First-principles data

formula & case & method & remark & Ti–N bond length [Å] & adsorbate–surface Ti–Si bond length [Å] & z coordinate relative to the highest non-hydrogen atom of the slab without adsorbate [Å] \\
\hline
dimerized (100) surface of Si$_{0.5}$Ge$_{0.5}$ with (2×1) periodicity and one hydrogen atom adsorbed on each dimer atom & Ti atom (in C6H18N3Ti; bonded to 3 N, and to Si of the surface) of the adsorbed product of the step Si-H* + Ti(NMe2)4 → Si-Ti(NMe2)3* + HNMe2, at a coverage of 0.82/nm² & r²SCAN+rVV10 & one random arrangement of the alloy; the product may have lower forms & 1.88 & 2.68 & 2.7 \\